GGA-PBE gives SnSb [Pmna] (-1% biaxial strain in the (001) plane) (remark: doubtful: the k-mesh, or the interpolation on it, may be too coarse) a density of states within about 0.2 eV of the Fermi level of 0.551 states/eV per atom.
r²SCAN gives Ag1 B1 Si1 [P6_3/mmc] (under 7.5 GPa pressure) a density of states within about 0.2 eV of the Fermi level of 0.137 states/eV per atom.
GGA-PBE predicts that C4 W3 Zr1 [R-3m] has a density of states within about 0.2 eV of the Fermi level of 0.410 states/eV per atom.
GGA-PBEsol predicts that Gd1 Pb1 Zn1 [P6_3/mmc] (remark: doubtful) has a density of states within about 0.2 eV of the Fermi level of 0.842 states/eV per atom and a spin polarisation near the Fermi level of -44.10 %.
GGA-PBE gives Hf3 P2 S3 [P-62m] (uniaxial ε_[11-20] = +3.6%, ε⊥ = 0) a density of states within about 0.2 eV of the Fermi level of 0.135 states/eV per atom.
GGA-PBEsol gives Ni1 Si4 Ta3 [Pm] a density of states within about 0.2 eV of the Fermi level of 0.436 states/eV per atom.
GGA-PBE gives Cd1 Se2 Sn1 [P4/mmm] (+2.4% uniaxial deformation along [001]) (remark: doubtful: the differences between the cells may be largely numerical noise or rounding) a density of states within about 0.2 eV of the Fermi level of 0.207 states/eV per atom.
WC predicts that C1 N1 Nb1 Ta1 [P3m1] (under 5 GPa pressure) has a density of states within about 0.2 eV of the Fermi level of 0.388 states/eV per atom and a mean Fermi velocity of 4.690 10⁵ m/s.